{"compound": "O + Bi system (two neutral atoms in free space)", "system": "O → Bi (at rest), vs. E_lab, classical scattering on the repulsive part of V(r), lowest state found", "method": "scalar-relativistic r2SCAN", "remark": "not checked against measurements", "nuclear stopping cross section (at 108 eV) [eV Å²]": 48.6, "nuclear stopping cross section (at 323 eV) [eV Å²]": 88.1, "nuclear stopping cross section (at 1077 eV) [eV Å²]": 149, "nuclear stopping cross section (at 3230 eV) [eV Å²]": 215}
{"compound": "an isolated pair of neutral Na and Xe atoms", "system": "lowest electronic state found, classical scattering by the repulsive part of the potential, Xe striking Na at rest, by laboratory energy", "method": "scalar-relativistic r2SCAN", "remark": "not checked against measurements", "nuclear stopping cross section (at 671 eV) [eV Å²]": 665, "nuclear stopping cross section (at 2013 eV) [eV Å²]": 1160, "nuclear stopping cross section (at 6711 eV) [eV Å²]": 1920}